First-principles data

formula; symmetry; functional; lowest HSE06 optical phonon frequency at Γ (negative if imaginary) [cm-1]; maximum HSE06 phonon frequency at Γ (no NAC) [cm-1]; HSE06 frequency of the lowest cell-doubling zone-boundary mode (imaginary modes shown as negative) [cm-1]; largest imaginary phonon frequency (HSE06, given as negative, 0 if none) [cm-1]; HSE06 maximum phonon frequency ω_max [cm-1]
barium tin oxide (Ba3SnO5); I4/mcm; harmonic phonons in HSE06 (as a correction to r²SCAN's); -105; 714; -133; -133; 725